Q: What does LDA give for the (101̄0) surface of CoCuSn₂ in P3̄m1 (10.3 Å thick) (remark: doubtful: it includes the strain energy of another functional's geometry)?
A: The γ_surf is 1.5 J m-2.

Q: What does HISS give for La₂SnPbO₂ in P4mm?
A: The volume per atom is 24 A^3/atom.